Calculated properties

zinc-blende InP in F-43m, (110) surface, 12.6 Å film by PBEsol+D3(BJ) → EA 4.25 eV [experiment: electron affinity 4.38 eV (single crystal, (110) face, photoelectric threshold minus gap)]
La2AlGaO6 in C2/m by MACE-MPA-0 (machine-learned potential) → polycrystalline transverse sound velocity 3.007 km s⁻¹, Debye temperature from elastic wave velocities 443.9 K